{"formula": "Sc₄InBiN₂", "sg": "P-6m2", "case": "(11-20) slab, 8.2-Å-thick slab", "xc": "r2SCAN meta-GGA", "near-Fermi-level density of states (DOS, window half-width ≈ 0.2 eV) [states/eV per atom]": 0.617}
{"formula": "Y₅Ir₂O₁₂", "sg": "C2/m", "xc": "vdW-DF-C09", "near-Fermi-level density of states (DOS, window half-width ≈ 0.4 eV) [states/eV per atom]": 0.381, "highest spin moment of any atom [μ_B]": 0.000}
{"formula": "Pd₃Te₂", "sg": "Cmcm", "case": "(110) slab, 14.8-Å-thick slab", "xc": "r2SCAN meta-GGA", "γ_surf [J m-2]": 0.71}
{"formula": "TiRuFeAl", "sg": "F-43m", "case": "(110) surface, 4.2 Å film", "xc": "DFT (PBEsol)", "near-Fermi-level density of states (DOS, window half-width ≈ 0.2 eV) [states/eV per atom]": 0.987, "spin polarization ratio near the Fermi energy [%]": -54.26, "highest spin moment of any atom [μ_B]": 1.768}
{"formula": "NiRhAl₄", "sg": "P4/mmm", "xc": "DFT (PBEsol)", "computed band gap Eg [eV]": 0.00}
{"formula": "BaMn₂Bi₂", "sg": "I4/mmm", "case": "(101) slab, 4.3-Å-thick slab", "xc": "SevenNet-0 (machine-learned potential)", "remark": "not the ground state", "γ_surf [J m-2]": 0.34}
{"formula": "CaCu₄Zn₂", "sg": "I4/mmm", "case": "(101) slab, 11.7-Å-thick slab", "xc": "r2SCAN+D4", "vacuum work function [eV]": 4.43}
{"formula": "Ba₄PdCuZn₂", "sg": "P-6m2", "xc": "r2SCAN+rVV10", "near-Fermi-level density of states (DOS, window half-width ≈ 0.2 eV) [states/eV per atom]": 0.839}
{"formula": "Zr₂MnRh", "sg": "P4/mmm", "case": "(110) slab, 4.5-Å-thick slab", "xc": "MACE-MPA-0 (machine-learned potential)", "γ_surf [J m-2]": 1.58}
{"formula": "ordered TiMn₄Al₀.₅Ga₀.₅", "sg": "P-4m2", "xc": "vdW-DF2", "near-Fermi-level density of states (DOS, window half-width ≈ 0.4 eV) [states/eV per atom]": 1.280}
{"formula": "SrMg₂Ag₂Sn₂", "sg": "R-3m", "xc": "DFT (PBEsol)", "remark": "without LO-TO splitting", "ω_max(Γ) [cm^-1]": 242}
{"formula": "RbSnBi", "sg": "P6₃mc", "case": "substitutional Al on the Sn site (Al_Sn), substitution level 1/8", "xc": "r2SCAN+rVV10", "substitution energy [eV]": 0.80}
{"formula": "La₃Rh₂Ag₂Ge₄", "sg": "Immm", "case": "substitutional Pd on the Ag site (Pd_Ag), substitution level 1/6", "xc": "r2SCAN meta-GGA", "near-Fermi-level density of states (DOS, window half-width ≈ 0.4 eV) [states/eV per atom]": 0.588}
{"formula": "LaCoBC", "sg": "P4/nmm", "case": "(100) slab, 9.3-Å-thick slab", "xc": "r2SCAN meta-GGA", "remark": "doubtful: it includes the strain energy of another functional's geometry", "γ_surf [J m-2]": 1.36}
{"formula": "AgInTiS3", "sg": "Cmcm", "xc": "PET-MAD-S 1.6 (machine-learned potential)", "formation energy [eV per atom]": -0.95}
{"formula": "NiAl₂O₄ spinel", "case": "substitutional Ge on the Al site (Ge_Al), substitution level 1/16", "xc": "optB88-vdW", "remark": "doubtful: the run may have ended in a false, metastable or unconverged electronic or spin state", "near-Fermi-level density of states (DOS, window half-width ≈ 0.4 eV) [states/eV per atom]": 0.410, "spin polarization ratio near the Fermi energy [%]": -49.75, "total spin moment ms of the cell [μ_B]": 11.55, "highest spin moment of any atom [μ_B]": 1.536}